DFT results

formula, symmetry, theory, result
Mg8Ir2Sn, Immm, r2SCAN meta-GGA, bulk resistivity times mean free path along the axis where the product is largest 35.1 ×10⁻¹⁶ Ω m²
C11H14Cl3NO3, No. 4, r2SCAN+rVV10, me* 7.80 mₑ
GaMoF6, R-3, r2SCAN+U, avg. Bader charge (Ga) 2.24 e; avg. Bader charge (Mo) 2.24 e; avg. Bader charge (F) -0.75 e
CaFe2O4-type BaDy2S4, -, r2SCAN+rVV10, electric field gradient (EFG) Vzz at barium nuclei 3.71 ×10²¹ V/m²; asymmetry parameter of the electric field gradient at Ba 0.77; magnitude of e²qQ/h at the Ba site 21.2 MHz; Ba NQR frequency ν_NQR (highest line) 11.6 MHz
CeOF2, P4/mmm, r2SCAN meta-GGA, distance to the convex hull 96 meV per atom; cohesive energy Ec 5.94 eV atom⁻¹; volumetric mass density 3.72 g cm⁻³
CeAl2CmO6, No. 44, r2SCAN+U, mean Bader atomic volume of cerium 15.9 Å³; mean Bader atomic volume of aluminum 3.1 Å³; mean Bader volume per curium atom 15.8 Å³; mean Bader atomic volume of oxygen 11.5 Å³
BaSr2Ca2, No. 127, r2SCAN meta-GGA, ΔEf 0.0 eV atom⁻¹
K2InBiO, No. 11, r2SCAN+rVV10, electron DOS mass mde 0.22 mₑ; Nc at 300 K 2.6e+18 cm⁻³; gap to the next-higher conduction band 0.35 eV; hole effective mass mh* 0.27 mₑ; density of states effective mass of holes 1.9 mₑ; valence band effective density of states Nv at 300 K 6.4e+19 cm⁻³